At the r²SCAN level, Ce3PaSc2 (I41/amd) shows a largest local moment of 0.76 μB, a volume magnetization μ$_{0M}$ of 0.00 T, a Fermi-level spin polarization magnitude of 0.0 % and an E(lowest non-FM order) − E(FM) of -4 meV per magnetic atom.

At the r2SCAN+rVV10 level, Mo$_{2}$RbBr$_{7}$ (C2) shows a largest local moment of 1.86 μB and a volume magnetization μ$_{0M}$ of 0.00 T.